First-principles data

compound, symmetry, functional, result, observed
monoclinic CrMnO4, No. 14, r²SCAN+U, largest atomic moment 2.66 μB; magnetisation 1.04 T; lead of parallel spins over the best other order 2.5 meV per magnetic atom, "Mn0.5Cr0.5O2 (alloy, orthorhombically distorted rutile, CaCl2 type, Pnnm): saturation moment per atom = 0.107 μB"
orthorhombic Fe2Se3, No. 44, DFT-r2SCAN, density 4.74 g/cm³; cohesive energy 3.69 eV/atom, -
cubic AcLiTe2, No. 225, DFT-PBE, computed band gap 0.55 eV, -
Mn3IrPd2, P4/mmm, DFT-PBE, density 11.08 g/cm³; energy above competing phases 25 meV/atom; cohesive energy 4.69 eV/atom; states at Fermi level 0.65 per eV per atom, -